Computed values

According to r2SCAN+U, Mo2Zn3O9 in P21/m has a density of 4.31 g/cm³ and an energy above competing phases of 13 meV/atom.

According to DFT-PBEsol, Sc8SbSi7O28 in Cm has a formation energy of -3.09 eV per atom.